ωB97M-V//ωB97X-D3(BJ) predicts that gaseous WCl5(NMe3)⁻ (anion of: pentachloro(trimethylamine)tungsten) has a ground-state spin multiplicity of 3. ωB97M-V//ωB97X-D3(BJ) gives gaseous Rh(CH3S)Cl2 a ground-state spin multiplicity of 3.